Calculated properties

| crystal | space group | case | functional | remark | result |
|---|---|---|---|---|---|
| HfZrTa2O8 | Pm | neutral O interstitial, 24-atom cell | r2SCAN meta-GGA | - | electronic DOS in a window of about ±0.4 eV centered on the Fermi energy 0.194 states/eV per atom |
| Ge₂Sn | P3̄m1 | V_Ge× (next to 3 Ge and 1 Sn), 24 atoms per supercell | GGA-PBEsol | - | electronic DOS in a window of about ±0.4 eV centered on the Fermi energy 0.317 states/eV per atom |
| Ni₂GeSi | P2₁/m | - | GGA-PBEsol | - | electronic DOS in a window of about ±0.4 eV centered on the Fermi energy 0.324 states/eV per atom |
| Pt3TeSe5 | Cm | - | r²SCAN+rVV10 | - | electronic DOS in a window of about ±0.4 eV centered on the Fermi energy 0.255 states/eV per atom |
| WMoZrHf₃N₆ | R3 | - | DFT-LDA | - | electronic DOS in a window of about ±0.4 eV centered on the Fermi energy 0.413 states/eV per atom |
| C16 CuAl₂ | - | Pt_Cu, with 25% platinum | DFT-LDA | - | electronic DOS in a window of about ±0.4 eV centered on the Fermi energy 0.328 states/eV per atom |
| V2Sn2S6TeSe | P3m1 | - | DFT-LDA | - | electronic DOS in a window of about ±0.4 eV centered on the Fermi energy 0.476 states/eV per atom; electron spin polarization in an energy window around E_F 63.28 %; largest single-site spin moment (m_max) 1.149 Bohr magnetons |
| PdSe2 | Pa-3 | neutral Se interstitial, 24-atom cell | vdW-DF-cx | - | electronic DOS in a window of about ±0.4 eV centered on the Fermi energy 0.493 states/eV per atom |
| NbTaN₂ | P6̄m2 | V_Ta×, 36 atoms per supercell | GGA-PBE | - | electronic DOS in a window of about ±0.4 eV centered on the Fermi energy 0.231 states/eV per atom |
| TaScLi₂ | Pmm2 | Zn_Li (next to 6 Li, 4 Sc and 2 Ta), with 25% zinc | GGA-PBE | - | electronic DOS in a window of about ±0.4 eV centered on the Fermi energy 0.761 states/eV per atom |
| Ti₂Hf₃N₅ | R3̄m | V_N× (site 1 of 3), 40 atoms per supercell | r²SCAN+SOC | - | electronic DOS in a window of about ±0.4 eV centered on the Fermi energy 0.366 states/eV per atom |
| MgCaLi₄Si₂ | R3m | Ca_Li× (next to 3 Li and 3 Si), 32 atoms per supercell | r2SCAN meta-GGA | - | electronic DOS in a window of about ±0.4 eV centered on the Fermi energy 0.144 states/eV per atom |
| Au₃Be₄Cd | R3 | - | SCAN | - | electronic DOS in a window of about ±0.4 eV centered on the Fermi energy 0.180 states/eV per atom |
| D03 AlCu₃ | - | - | r2SCAN meta-GGA | - | electronic DOS in a window of about ±0.4 eV centered on the Fermi energy 0.285 states/eV per atom |
| Ga₄B₂P₅Sb | P3m1 | P_B× (site 2 of 2), 36 atoms per supercell | rev-vdW-DF2 | - | electronic DOS in a window of about ±0.4 eV centered on the Fermi energy 0.134 states/eV per atom |
| Sn₃SbAs₂ | Immm | - | r2SCAN meta-GGA | - | electronic DOS in a window of about ±0.4 eV centered on the Fermi energy 0.404 states/eV per atom |
| NiMoP | P6̄2m | As_P (3-fold site), with 11.1% arsenic | GGA-PBEsol | - | electronic DOS in a window of about ±0.4 eV centered on the Fermi energy 0.662 states/eV per atom |
| SnZrS₂TeSe | - | freestanding sheet | GGA-PBEsol | doubtful | electronic DOS in a window of about ±0.4 eV centered on the Fermi energy 0.248 states/eV per atom; alloy formation energy referenced to the corresponding ZrSnS₂Se₂ and ZrSnS₂Te₂ sheets 5.430 meV atom⁻¹ |
| CoB | Pnma | Mn_Co, site fraction 1/16 | r2SCAN meta-GGA | - | electronic DOS in a window of about ±0.4 eV centered on the Fermi energy 0.357 states/eV per atom; electron spin polarization in an energy window around E_F -23.05 %; M_tot per cell 2.075 Bohr magnetons; largest single-site spin moment (m_max) 1.734 Bohr magnetons |
| HfZr3CN3 | P3m1 | - | r2SCAN meta-GGA | - | electronic DOS in a window of about ±0.4 eV centered on the Fermi energy 0.243 states/eV per atom |
| Zr₂Hf₃S₅Te₅ | P3m1 | Sc_Zr (site 1 of 2), with 25% scandium | optB88-vdW | - | electronic DOS in a window of about ±0.4 eV centered on the Fermi energy 0.241 states/eV per atom |
| rock-salt NbC | Fm-3m | Sn substituting for Nb, 25% Sn | DFT-LDA | - | electronic DOS in a window of about ±0.4 eV centered on the Fermi energy 0.413 states/eV per atom |
| tetragonal WSi₂ | - | biaxially strained by +2% in the (001) plane | GGA-PBE | - | electronic DOS in a window of about ±0.4 eV centered on the Fermi energy 0.134 states/eV per atom |
| PbCdLa₃Ca₃ | R3̄m | - | r2SCAN meta-GGA | - | electronic DOS in a window of about ±0.4 eV centered on the Fermi energy 0.928 states/eV per atom; Hill-averaged shear modulus G_H 18.90 GPa; Hill Young's modulus E_H 47.10 GPa; single-crystal elastic constant C11 56.27 GPa; single-crystal elastic constant C12 17.63 GPa; single-crystal elastic constant C13 17.15 GPa |
| HgCuBa₂S₄ | P4/mmm | - | GGA-PBEsol | doubtful | electronic DOS in a window of about ±0.4 eV centered on the Fermi energy 0.116 states/eV per atom |
| Al₂Rh | P4/mmm | Nᵢ×, 24 atoms per supercell | GGA-PBE | - | electronic DOS in a window of about ±0.4 eV centered on the Fermi energy 0.312 states/eV per atom |
| Ge₅Sn₂C₅ | Pm | - | PBE+D3(BJ) | - | electronic DOS in a window of about ±0.4 eV centered on the Fermi energy 0.215 states/eV per atom |
| Ti₅Ta₃Si₈ | Pmm2 | - | r2SCAN meta-GGA | - | electronic DOS in a window of about ±0.4 eV centered on the Fermi energy 0.537 states/eV per atom |
| NbTa₂N₃ | P3 | Mo_Nb (3-fold site), site fraction 1/6 | GGA-PBEsol | - | electronic DOS in a window of about ±0.4 eV centered on the Fermi energy 0.165 states/eV per atom |
| GeIn₂Te₄ | - | Cl_Te (6-fold site) in a sheet, with 25% chlorine | WC | - | electronic DOS in a window of about ±0.4 eV centered on the Fermi energy 0.412 states/eV per atom |
| BaMg2Sb2 | P4/nmm | - | GGA-PBEsol | - | electronic DOS in a window of about ±0.4 eV centered on the Fermi energy 0.370 states/eV per atom |
| Pt₄GeSi | C2/m | - | revPBE | - | electronic DOS in a window of about ±0.4 eV centered on the Fermi energy 0.278 states/eV per atom |